DFT results

crystal  case  method  remark  impurity-induced excess boundary resistance (resistance × area) [fΩ m²]  area-normalized resistance [fΩ m²]  1 − T̄ (T̄ = mean electron transmission probability) [%]  areal Landauer conductance [×10¹⁵ S/m²]
Si at the Σ3 (112)[1-10] symmetric tilt grain boundary (coherent twin) in bcc Mo  substituting for Mo, 1.37 solute atoms per nm²  PBEsol + Landauer transport  the same calculation in r2SCAN missed its lab check on pure metals' clean boundaries; may not be converged  0.072  0.720  47.2  0.6552
Al-decorated (10-12)[1-210] symmetric tilt grain boundary in hcp Ru  substitutional at Ru site, 1.46 solute atoms/nm²  PBEsol + Landauer transport  the same calculation in r2SCAN missed its lab check on pure metals' clean boundaries; may not be converged  0.017  0.561  49.3  0.8789
W-doped Σ5 (210)[001] symmetric tilt grain boundary in fcc Cu  substitutional at Cu site, 1.17 solute atoms/nm²  PBEsol + Landauer transport  the same calculation in r2SCAN missed its lab check on pure metals' clean boundaries; may not be converged  0.33  0.469  35.2  0.7509